First-principles data

compound; system; theory; remark; alloy formation energy referenced to the corresponding As2Se3 and As2S3 sheets [meV per atom]
ordered As2Se1.5S1.5; 2D sheet; revTPSS; doubtful: it includes the strain energy of another functional's geometry; 2.246